[RPBE] H interstitial at the coincidence-lattice interface between Al₃Sc(111) and Ru(0001), 0.87 nm² of interface per solute atom, supercell with 3:13 surface cells, rotation angle 16.1°, in-plane strains in Ru of 2.7% and 2.7% (remark: not checked against measurements; an idealized interface, with no sites tried inside the Ru): ΔE_seg for the preferred segregation site, vs an interstitial site in bulk Al₃Sc (<0 = bound) = -0.61 eV
[GGA-PBEsol] F interstitial at the coincidence-lattice interface between Al₃Sc(111) and Ti(0001), 0.87 nm² of interface per solute atom, supercell with 1:4 surface cells, rotation angle 0°, in-plane strains in Ti of -1.6% and -1.6% (remark: not checked against measurements; an idealized interface, with no sites tried inside the Ti): ΔE_seg for the preferred segregation site, vs an interstitial site in bulk Al₃Sc (<0 = bound) = -1.38 eV
[GGA-PBEsol] interstitial carbon at the (310)[001] Σ5 symmetric tilt grain boundary of L1₂ Al₃Sc, 1.06 nm² per solute atom (remark: not checked against measurements): ΔE_seg for the preferred segregation site, vs an interstitial site in bulk Al₃Sc (<0 = bound) = -0.82 eV